Simulation summary

HSE06 with a spin-orbit shift run on In2Se3-up/BiTeI bilayer finished: calculated bandgap of BiTeI = 0.974 eV, calculated bandgap of In2Se3-up = 1.504 eV
HSE06 with a spin-orbit shift run on YOI on PbBi2Te4 finished: calculated bandgap of PbBi2Te4 = 0.449 eV, calculated bandgap of YOI = 4.443 eV
HSE06 with a spin-orbit shift run on GeBi2Te4/PtSe2 bilayer finished: calculated bandgap of PtSe2 = 1.741 eV, calculated bandgap of GeBi2Te4 = 0.532 eV
HSE06 with a spin-orbit shift run on PbI2/BiOI bilayer finished: calculated bandgap of BiOI = 1.938 eV, calculated bandgap of PbI2 = 2.450 eV
HSE06 with a spin-orbit shift run on BiI3/In2Se3-tet bilayer finished: calculated bandgap of In2Se3-tet = 1.504 eV, calculated bandgap of BiI3 = 2.035 eV
HSE06 with a spin-orbit shift run on WTeSe on BiTeI (remark: unreliable, as it has next to no gap) finished: calculated bandgap of BiTeI = 0.974 eV, calculated bandgap of WTeSe = 1.493 eV
HSE06 with a spin-orbit shift run on PbFI/GeH bilayer finished: calculated bandgap of GeH = 1.952 eV, calculated bandgap of PbFI = 2.692 eV
HSE06 with a spin-orbit shift run on Bi2Te2Se/MoS2 bilayer finished: calculated bandgap of MoS2 = 2.074 eV, calculated bandgap of Bi2Te2Se = 0.506 eV